Relaxed structures from a DFT study of the step O-MoCl4* + N2H4 → O-MoCl3(NHNH2)* + HCl (earlier: MoCl5 binds at O-H and loses Cl as HCl) on α-cristobalite SiO2(101) with 4.9 single silanols per nm²

They can include metastable forms, forms that only their symmetry keeps from distorting, and reference structures, such as a clean host or a free molecule. Many lattices were held, and may come from another functional. Learned potentials proposed many of the starting structures, and made any amorphous part.

A slab (3 Cl, 18 H, 1 Mo, 2 N, 64 O and 32 Si atoms, net moment 1 μB), relaxed in r2SCAN+rVV10 with the first 40 atoms held:
120
Lattice="12.8567 0 0 -2.0524 12.6918 0 0 0 21" pbc="T T F"
H 7.08 2.814 4.75
H 3.353 5.987 4.75
H -0.375 9.16 4.75
H 8.755 12.333 4.75
H 1.73 0.184 5.224
H 10.859 3.357 5.224
H 7.132 6.53 5.224
H 3.405 9.703 5.224
O 5.86 1.102 6.082
Si 6.589 2.542 6.105
O 2.133 4.275 6.082
Si 2.862 5.715 6.105
O 11.262 7.448 6.082
Si -0.866 8.888 6.105
O 7.535 10.621 6.082
Si 8.264 12.061 6.105
O 9.266 0.518 6.524
O 5.539 3.691 6.524
O 1.812 6.864 6.524
O 10.942 10.037 6.524
Si 2.254 0.294 6.593
O 0 2.816 6.648
Si 11.383 3.467 6.593
O 9.129 5.989 6.648
Si 7.656 6.64 6.593
O 5.402 9.162 6.648
Si 3.929 9.813 6.593
O 1.675 12.335 6.648
O 2.383 1.84 7.04
O 11.512 5.013 7.04
O 7.785 8.186 7.04
O 4.058 11.358 7.04
Si 5.232 0.017 7.095
Si 1.505 3.19 7.095
Si 10.634 6.363 7.095
Si 6.907 9.536 7.095
O 7.806 2.577 7.164
O 4.078 5.75 7.164
O 0.351 8.923 7.164
O 9.48 12.096 7.164
Si 9.106 1.718 7.606
O 10.408 2.675 7.615
Si 5.378 4.892 7.607
O 6.682 5.847 7.615
Si 1.648 8.063 7.598
O 2.952 9.018 7.619
Si 10.777 11.242 7.589
O -0.77 12.188 7.618
O 5.254 0.649 8.582
O 1.545 3.83 8.573
O 10.663 7.001 8.577
O 6.955 10.143 8.591
O 8.924 1.132 9.1
O 5.185 4.336 9.111
O 1.421 7.477 9.088
O 10.538 10.67 9.078
O 0.144 2.12 9.979
Si 0.916 3.542 10.026
O 9.276 5.298 10.007
Si 10.028 6.727 10.032
O 5.5 8.484 10.021
Si 6.316 9.884 10.048
O 1.824 11.648 10.008
Si 4.647 0.389 10.055
O 3.615 1.565 10.442
O -0.121 4.733 10.383
O 9.006 7.92 10.4
O 5.319 11.098 10.399
Si 9.444 1.316 10.626
Si 5.701 4.512 10.64
Si 1.964 7.638 10.602
Si -1.753 10.852 10.575
O -0.294 10.166 10.683
O 10.926 0.696 10.808
O 7.179 3.891 10.811
O 3.43 7.002 10.754
O 9.564 2.88 11.013
O 2.085 9.199 11.02
Si 1.227 10.562 11.037
O -1.586 12.398 11.01
Si 12.464 1.079 11.107
O 2.08 3.572 11.139
Si 8.717 4.25 11.122
O 5.808 6.067 11.072
O 11.214 6.759 11.137
Si 4.948 7.431 11.13
O 5.83 0.392 11.152
O 7.474 9.858 11.184
Si -0.343 5.871 11.504
Si 8.835 9.066 11.533
Si 5.094 12.222 11.546
O 8.421 0.53 11.596
Si 3.397 2.726 11.562
O 4.682 3.706 11.599
O 0.931 6.875 11.598
O 10.091 10.087 11.572
O 1.349 11.215 12.525
O -0.222 1.76 12.573
O 8.859 4.912 12.598
O 5.11 8.047 12.619
H 4.92 8.978 12.788
O 4.872 11.428 12.938
H 0.61 1.599 13.04
O 3.026 2.119 13.009
H 9.744 4.936 12.981
O -0.692 5.23 12.957
O 8.864 8.439 13.033
H -0.26 4.407 13.208
H 8.219 7.76 13.257
H -0.038 8.186 13.417
H 11.078 8.29 13.439
H 3.654 1.597 13.536
H 4.266 11.809 13.597
N -0.877 8.649 13.737
N -0.789 9.959 13.964
H 11.13 10.347 14.075
Mo 0.758 11.14 14.288
Cl 2.554 12.689 14.842
Cl -0.8 12.632 15.035
Cl 1.724 9.463 15.449

A slab (3 Cl, 18 H, 1 Mo, 2 N, 64 O and 32 Si atoms, net moment 1 μB), relaxed in rev-vdW-DF2 with the first 40 atoms held:
120
Lattice="12.8567 0 0 -2.0524 12.6918 0 0 0 21" pbc="T T F"
H 7.08 2.814 4.75
H 3.353 5.987 4.75
H -0.375 9.16 4.75
H 8.755 12.333 4.75
H 1.73 0.184 5.224
H 10.859 3.357 5.224
H 7.132 6.53 5.224
H 3.405 9.703 5.224
O 5.86 1.102 6.082
Si 6.589 2.542 6.105
O 2.133 4.275 6.082
Si 2.862 5.715 6.105
O 11.262 7.448 6.082
Si -0.866 8.888 6.105
O 7.535 10.621 6.082
Si 8.264 12.061 6.105
O 9.266 0.518 6.524
O 5.539 3.691 6.524
O 1.812 6.864 6.524
O 10.942 10.037 6.524
Si 2.254 0.294 6.593
O 0 2.816 6.648
Si 11.383 3.467 6.593
O 9.129 5.989 6.648
Si 7.656 6.64 6.593
O 5.402 9.162 6.648
Si 3.929 9.813 6.593
O 1.675 12.335 6.648
O 2.383 1.84 7.04
O 11.512 5.013 7.04
O 7.785 8.186 7.04
O 4.058 11.358 7.04
Si 5.232 0.017 7.095
Si 1.505 3.19 7.095
Si 10.634 6.363 7.095
Si 6.907 9.536 7.095
O 7.806 2.577 7.164
O 4.078 5.75 7.164
O 0.351 8.923 7.164
O 9.48 12.096 7.164
Si 9.107 1.713 7.628
O 10.418 2.676 7.647
Si 5.379 4.888 7.63
O 6.691 5.848 7.647
Si 1.649 8.058 7.621
Si 10.778 11.238 7.611
O 2.961 9.019 7.651
O -0.76 12.189 7.651
O 5.252 0.654 8.598
O 1.555 3.842 8.583
O 10.661 7.013 8.589
O 6.958 10.154 8.602
O 8.915 1.112 9.128
O 5.172 4.319 9.141
O 1.406 7.459 9.118
O 10.52 10.654 9.106
O 0.146 2.101 9.983
Si 0.904 3.544 10.035
O 9.267 5.288 10.024
O 5.489 8.474 10.033
O 1.819 11.634 10.041
Si 4.635 0.393 10.079
Si 10.013 6.734 10.05
Si 6.301 9.89 10.063
O -0.162 4.731 10.375
O 8.969 7.927 10.418
O 5.281 11.107 10.401
O 3.579 1.57 10.457
Si 1.965 7.608 10.642
Si -1.75 10.83 10.611
Si 9.454 1.295 10.663
Si 5.706 4.494 10.679
O -0.293 10.107 10.707
O 10.938 0.647 10.847
O 7.184 3.838 10.844
O 3.436 6.945 10.784
O -1.541 12.383 11.05
Si 12.482 1.064 11.14
O 9.606 2.868 11.052
O 5.848 6.058 11.116
O 2.118 9.177 11.071
Si 1.229 10.536 11.08
O 5.814 0.421 11.2
O 2.058 3.601 11.179
Si 8.726 4.234 11.161
O 11.199 6.783 11.174
Si 4.955 7.417 11.166
O 7.45 9.886 11.226
Si -0.37 5.853 11.533
Si 3.373 2.728 11.602
Si 8.811 9.068 11.578
O 10.085 10.083 11.632
Si 5.076 12.218 11.583
O 8.423 0.519 11.653
O 4.678 3.701 11.659
O 0.926 6.849 11.656
O -0.2 1.769 12.611
O 8.86 4.903 12.649
O 1.329 11.191 12.584
O 5.111 8.045 12.665
H 4.907 8.987 12.828
H 0.67 1.651 13.046
H 9.761 4.936 13.025
O -0.744 5.171 12.978
O 4.843 11.393 12.971
O 2.976 2.107 13.053
O 8.826 8.427 13.087
H -0.361 4.296 13.177
H 8.156 7.756 13.306
H -0.053 8.155 13.498
H 3.614 1.58 13.587
H 11.058 8.268 13.574
H 4.239 11.786 13.644
N -0.882 8.615 13.876
N -0.782 9.939 14.086
H 11.132 10.331 14.226
Mo 0.759 11.118 14.361
Cl 4.607 0.001 14.88
Cl -0.78 12.604 15.155
Cl 1.763 9.464 15.528

A slab (3 Cl, 18 H, 1 Mo, 2 N, 64 O and 32 Si atoms, net moment 1 μB), relaxed in PBEsol with the first 40 atoms held:
120
Lattice="12.8567 0 0 -2.0524 12.6918 0 0 0 21" pbc="T T F"
H 7.08 2.814 4.75
H 3.353 5.987 4.75
H -0.375 9.16 4.75
H 8.755 12.333 4.75
H 1.73 0.184 5.224
H 10.859 3.357 5.224
H 7.132 6.53 5.224
H 3.405 9.703 5.224
O 5.86 1.102 6.082
Si 6.589 2.542 6.105
O 2.133 4.275 6.082
Si 2.862 5.715 6.105
O 11.262 7.448 6.082
Si -0.866 8.888 6.105
O 7.535 10.621 6.082
Si 8.264 12.061 6.105
O 9.266 0.518 6.524
O 5.539 3.691 6.524
O 1.812 6.864 6.524
O 10.942 10.037 6.524
Si 2.254 0.294 6.593
O 0 2.816 6.648
Si 11.383 3.467 6.593
O 9.129 5.989 6.648
Si 7.656 6.64 6.593
O 5.402 9.162 6.648
Si 3.929 9.813 6.593
O 1.675 12.335 6.648
O 2.383 1.84 7.04
O 11.512 5.013 7.04
O 7.785 8.186 7.04
O 4.058 11.358 7.04
Si 5.232 0.017 7.095
Si 1.505 3.19 7.095
Si 10.634 6.363 7.095
Si 6.907 9.536 7.095
O 7.806 2.577 7.164
O 4.078 5.75 7.164
O 0.351 8.923 7.164
O 9.48 12.096 7.164
Si 9.11 1.716 7.623
O 10.416 2.677 7.635
Si 5.381 4.892 7.626
O 6.69 5.849 7.634
Si 1.648 8.06 7.616
O 2.958 9.018 7.639
Si 10.78 11.242 7.603
O -0.761 12.189 7.639
O 5.237 0.626 8.604
O 1.563 3.841 8.577
O 10.667 7.004 8.586
O 6.951 10.132 8.61
O 8.941 1.139 9.134
O 1.402 7.479 9.116
O 10.527 10.684 9.104
O 5.198 4.353 9.15
O 0.139 2.119 9.969
Si 0.907 3.551 10.024
O 9.235 5.312 10.012
Si 10.014 6.735 10.042
Si 4.64 0.396 10.095
O 5.445 8.5 10.051
Si 6.298 9.885 10.075
O 1.804 11.655 10.118
O -0.151 4.741 10.352
O 8.995 7.946 10.398
O 5.319 11.128 10.418
O 3.607 1.592 10.457
Si 1.929 7.625 10.648
Si 11.084 10.875 10.613
Si 9.446 1.341 10.675
Si 5.685 4.546 10.7
O -0.324 10.154 10.735
O 3.398 6.975 10.802
O 10.933 0.727 10.907
O 7.162 3.919 10.923
O 9.562 2.911 11.064
O 5.795 6.104 11.147
O 2.064 9.186 11.088
Si 1.195 10.551 11.132
O -1.572 12.422 11.058
O 5.834 0.435 11.19
Si 12.484 1.116 11.154
O 2.054 3.601 11.167
Si 8.714 4.289 11.181
O 11.188 6.765 11.17
Si 4.905 7.461 11.191
O 7.44 9.844 11.24
Si -0.38 5.841 11.521
Si 3.373 2.743 11.593
Si 8.826 9.067 11.565
O 10.049 10.136 11.619
Si 5.09 12.239 11.587
O 8.424 0.55 11.655
O 4.655 3.736 11.659
O 0.896 6.852 11.652
O -0.135 1.841 12.605
O 8.935 4.979 12.647
O 5.037 8.099 12.679
O 1.287 11.146 12.653
H 4.892 9.056 12.818
O -0.763 5.118 12.941
H 0.775 1.772 12.97
O 2.962 2.119 13.037
H 9.865 4.993 12.957
O 4.845 11.438 12.982
H -0.43 4.208 13.072
O 8.896 8.408 13.063
H 8.387 7.592 13.22
H 3.589 1.57 13.571
H -0.218 8.297 13.573
H 10.89 8.495 13.64
H 4.2 11.833 13.621
N -1.028 8.794 13.947
N -0.858 10.096 14.189
H 11.083 10.539 14.363
Mo 0.721 11.203 14.422
Cl 4.613 0.056 14.808
Cl 1.321 0.057 15.209
Cl 1.65 9.608 15.691
